Nb5TiC4 (C2/m), neutral C vacancy, C-rich
functional: DFT-r2SCAN
energy of formation: 1.66 eV

Hf3MgN (Cmcm), neutral N vacancy, N-rich
functional: DFT-r2SCAN
energy of formation: 4.48 eV